DFT results

At the WC level, NiCo2Al3 (P4/mmm) shows a formation energy per atom of -0.62 eV per atom.
At the HSE06 hybrid DFT level, PdO2F (C2221) shows a formation energy per atom of -0.35 eV per atom.
According to RPA@r2SCAN, MgCdO2 (R-3m) has a formation energy per atom of -2.10 eV per atom.
At the vdW-DF3-opt2 level, RbLaSTe (R3m) shows a formation energy per atom of -1.75 eV per atom.